cubic Li2MgIn (Fm-3m) | DFT (r2SCAN) | mean energy of a set of vacancies: 0.68 eV
tetragonal FeCo4 (I4/m) | DFT (r2SCAN) | mean energy of a set of vacancies: 1.77 eV
rhombohedral ZrRu4Ga3 (R-3m) | DFT (r2SCAN) | mean energy of a set of vacancies: 0.96 eV
Ca2Al7 (R-3m) | DFT (r2SCAN) | mean energy of a set of vacancies: 0.47 eV